DFT results

RPBE run on a single Ru adatom on Ru(0001) with Mn in a quarter of its top layer (remark: not checked against measurements; the added element's arrangement is assumed) finished: Ea for hopping along the fast-diffusion direction = 0.749 eV
r2SCAN+rVV10 run on a single Mo adatom on two layers of pseudomorphic Co on Cu(111) (remark: not checked against measurements; the added element's arrangement is assumed) finished: Ea for hopping along the fast-diffusion direction = 0.259 eV
r2SCAN+rVV10 run on Sn adatom on Mo(110) (remark: this method missed its lab check on barriers) finished: Ea for hopping along the fast-diffusion direction = 0.451 eV
RPBE run on single Mo adatom on W(110) with Si in a quarter of its top layer (remark: not checked against measurements; the added element's arrangement is assumed) finished: Ea for hopping along the fast-diffusion direction = 1.120 eV, surface exchange barrier = 0.557 eV
RPBE run on Mo adatom on pseudomorphic 2 ML Cu/Ir(111) (remark: not checked against measurements; the adatom is metastable, as it's lower once it enters or rearranges the surface; functionals disagree on its spin; the added element's arrangement is assumed) finished: Ea for hopping along the fast-diffusion direction = 0.009 eV, surface exchange barrier = 0.396 eV
PBEsol run on single Ru adatom on Ta(110) with Pt in a quarter of its top layer (remark: not checked against measurements; the added element's arrangement is assumed) finished: Ea for hopping along the fast-diffusion direction = 1.071 eV, surface exchange barrier = 0.897 eV